DFT results

HSE06 on r2SCAN geometries run on amorphous InGaZnO4, Zn atom (bonded to 4 O; 2.98 Å from the defect) at an O vacancy (charge 0; the missing O was bonded to 1 In, 1 Ga and 1 Zn; nearest metals In at 1.6 Å, Ga at 1.7 Å, Zn at 2.2 Å, Zn at 3.0 Å and Ga at 3.6 Å) (remark: such values missed their lab check; a learned potential made the glass) finished: electric quadrupole interaction constant C_Q(⁶⁷Zn) = 17.1 MHz